Within r2SCAN+SOC, Sb2SnZn (#8) is found to have a density of states within about 0.4 eV of the Fermi level of 0.117 states/eV per atom.
Within PBEsol+D3(BJ), Cu2GeSeTe2 (#8) is found to have a density of states within about 0.4 eV of the Fermi level of 0.290 states/eV per atom.
Within LDA, Ag2PdPt5 (#10) is found to have a density of states within about 0.4 eV of the Fermi level of 1.178 states/eV per atom.
Within MS-B86bl, NbFeNiIn (Imm2) is found to have a density of states within about 0.4 eV of the Fermi level of 0.500 states/eV per atom, a spin polarisation near the Fermi level of 3.97 % and a largest spin moment on one atom of 1.586 μB.
Within TM, C2MoN4Nb4W (#8) is found to have a density of states within about 0.4 eV of the Fermi level of 0.193 states/eV per atom and an energy of mixing from Nb2WCN2 and Nb2MoCN2 in the Amm2 structure of -0.907 meV/atom.
Within HSE06, Ti4SiC3 (Pm-3m) is found to have a density of states within about 0.4 eV of the Fermi level of 0.113 states/eV per atom, a shear modulus (Hill average) of 138.7 GPa, a Young's modulus (Hill average) of 341.6 GPa, a highest zone-centre vibration of the computed cell of 654.6 cm⁻¹, an energy of mixing from TiC and TiSi in the Fm-3m structure of 391.4 meV/atom and a Poisson's ratio (Hill average) of 0.232.
As3CuPb2 (#9) was studied in LDA, where its density of states within about 0.4 eV of the Fermi level equals 0.264 states/eV per atom.
AgAl6CuTi4 (#12) was studied in PBEsol, where its density of states within about 0.4 eV of the Fermi level equals 0.527 states/eV per atom.
Within PBEsol, Al3Hf2Mn2 (#191) (remark: not the ground state) is found to have a density of states within about 0.4 eV of the Fermi level of 0.801 states/eV per atom, a spin polarisation near the Fermi level of 10.13 %, a shear modulus (Hill average) of 70.99 GPa, a Young's modulus (Hill average) of 174.7 GPa, an elastic constant C11 of 180.2 GPa and an elastic constant C12 of 73.20 GPa.
Au4Te2SeS (Cm) was studied in HSE06 (remark: doubtful: it relaxed to a cell whose proportions differ from the given one's by over 8%), where its density of states within about 0.4 eV of the Fermi level equals 0.206 states/eV per atom, its highest zone-centre vibration of the computed cell equals 278.4 cm⁻¹ and its energy of mixing from Au2TeS and Au2TeSe in the Cmc21 structure equals 7.101 meV/atom.
Within PBEsol, AuSbSn (#198) (remark: doubtful) is found to have a density of states within about 0.4 eV of the Fermi level of 0.413 states/eV per atom.
Within PBEsol, GaSbTi (#129) is found to have a density of states within about 0.4 eV of the Fermi level of 0.796 states/eV per atom.